DFT results

Compound & System & Theory & Remark & Result \\
\hline
amorphous InGaZnO4 (cooled at 3 K/ps) & Ga atom (bonded to 5 O; 3.17 Å from the defect) at an O vacancy holding one H (charge +1; as H on metal; the missing O was bonded to 3 In and 1 Zn; nearest metals In at 2.1 Å, In at 2.1 Å, In at 2.5 Å, Zn at 2.7 Å and Ga at 3.1 Å) & LAK on r²SCAN geometries & such values missed their lab check; a learned potential made the glass & ⁷¹Ga quadrupolar coupling constant C_Q -16.0 MHz \\
amorphous phase of In-Ga-Zn-O with 1:4:1 cation stoichiometry & Ga atom (bonded to 5 O; 3.74 Å from the defect) at an O vacancy (charge 0; the missing O was bonded to 1 In and 2 Ga; nearest metals Ga at 1.3 Å, Ga at 1.6 Å, In at 2.2 Å, In at 3.4 Å and Ga at 3.4 Å) & LAK on r²SCAN geometries & such values missed their lab check; a learned potential made the glass & ⁷¹Ga quadrupolar coupling constant C_Q -10.0 MHz \\
amorphous phase of In-Ga-Zn-O with 1:3:6 cation stoichiometry & Ga atom (bonded to 4 O; 2.40 Å from the defect) at interstitial H (charge +1; as a hydroxyl; nearest metals Ga at 2.4 Å, Zn at 2.4 Å, Zn at 2.6 Å, Ga at 3.2 Å and Zn at 3.4 Å) & HSE06 on r²SCAN geometries & such values missed their lab check; a learned potential made the glass; the sign means little, as η is near 1 & ⁷¹Ga quadrupolar coupling constant C_Q 30.8 MHz \\
amorphous Ga2O3 & Ga atom (bonded to 4 O; 3.07 Å from the defect) at interstitial H (charge -1; as H on metal; nearest metals Ga at 1.5 Å, Ga at 3.0 Å, Ga at 3.1 Å, Ga at 3.1 Å and Ga at 3.2 Å) & r2SCAN & such values missed their lab check; a learned potential made the glass; usually not the lowest form at this charge & ⁷¹Ga quadrupolar coupling constant C_Q 12.2 MHz; quadrupolar asymmetry 0.37 \\